First-principles data

r2SCAN run on magnesium indium sulfide (Fd-3m) finished: shear elastic modulus = 28 GPa, elastic modulus (E) = 73 GPa
an optimally tuned hybrid with spin-orbit coupling run on Y4Zr3O12 (P-1) finished: theoretical bandgap = 6.5 eV
r2SCAN run on Zr15TaO32 (P1) finished: maximum atomic magnetic moment μ_max = 0.29 Bohr magnetons, μ_0M = 0.00 T, energy change from FM to the most stable non-FM ordering = -2 meV per magnetic atom
r2SCAN run on Pu2Si3 (Cmcm), (010) surface finished: electron work function = 2.4 eV
r2SCAN+rVV10 run on Cu2SiTe2Se (Imm2), (100) face finished: surface energy σ = 0.4 J m⁻²
the study of adsorption in HSE06+D4 (starting from r2SCAN's structures) run on V6C5 (P3112), (2-1-14) surface finished: ΔE_ads of O (HSE06-D4) = -0.86 eV
r2SCAN run on Zr3Ge2 (P4/mbm) finished: elongation ratio of the Wulff shape = 1, flatness of the equilibrium crystal habit = 1.01, fraction of the Wulff shape covered by the predominant {hkl} family = 45 %, area-averaged γ of the equilibrium crystal shape (ECS) = 1.85 J m⁻², formation energy of a 5 nm nanoparticle = -0.614 eV/atom, particle sphericity from the Wulff construction = 0.96
r2SCAN run on Fe3Pd (Fm-3m) finished: magnetic moment per atom = 2.3 Bohr magnetons per atom
r2SCAN run on SbO(AsO4) (P2_12_12_1) finished: shear elastic modulus = 46 GPa, elastic modulus (E) = 112 GPa
r2SCAN run on K3PdHg2 (Immm) finished: formation enthalpy = -0.1 eV/atom
HSE06 run on germanium disulfide (I-42d) finished: theoretical smallest direct band-gap energy E_g,dir = 3.83 eV, bandgap calculated with spin–orbit coupling (SOC) = 3.69 eV [experimental value: GeS2 (amorphous): optical gap 3.07 eV]
r2SCAN, against HSE06's band edges run on Si(CN2)2 (Pn-3m), interstitial Ca finished: defect donor level below the conduction band edge = 2.35 eV, energy of the defect's acceptor level (E_VBM = 0) = 4.36 eV, depth of the defect's deepest level from the nearer band edge = 2.77 eV
r2SCAN run on Ag18FeN6Se5O18 (P3), (11-20) face (remark: may be polar) finished: surface energy σ = 0.5 J m⁻²
r2SCAN run on Ra2WO5 (P1) finished: hole polaron level depth (ε_pol − E_VBM) = 1.56 eV, self-trapped hole (STH) binding energy = 0.73 eV, depth of the self-trapped hole level on O = 1.56 eV
PBEsol run on Sc6TcPd5 (Cmmm) finished: formation enthalpy = -0.8 eV/atom
HSE06 run on ordered Cd0.5Zn0.5Te (I-42d) finished: volume per atom = 32 A^3/atom
r2SCAN run on CrZr3(P2O7)4 (P1) finished: formation enthalpy = -2.7 eV/atom
r2SCAN run on Zr5N2 (C2/c), P interstitial defect finished: binding energy E_b of one inserted P atom = 1.51 eV, change in cell volume induced by one extra phosphorus atom = 13.8 Å³, change in total cell magnetisation on addition of one phosphorus atom = 0.00 Bohr magnetons
r2SCAN run on dizirconium carbide (P-3m1), (0001) face finished: surface energy σ = 1.6 J m⁻²
r2SCAN run on ordered Hf0.5Zr1.5C (R-3m) finished: crystallographic density D_x = 7.66 g/cm^3, signed distance to the hull of all other phases (positive above) = 7 meV atom⁻¹, E_coh = 7.20 eV/atom, density of states at the Fermi energy = 0.30 per eV per atom
r2SCAN+D4 run on YSbSe3 (P21/m) finished: shear elastic modulus = 15 GPa, elastic modulus (E) = 38 GPa
r2SCANh run on Ag4Ir3V(SO4)8 (P-1) finished: theoretical bandgap = 2.0 eV
derived from HSE06, and from the study of self-trapping (r2SCAN+rVV10, with the carrier's self-interaction removed), with any spin-orbit correction run on Na2AgAl3(P2S6)3 (C2) finished: theoretical bandgap with any SOC correction, minus the depth of the hole polaron level = 2.57 eV
r2SCAN+rVV10 run on Ta3Cu2 (I4/mmm), (001) face finished: electron work function = 4.8 eV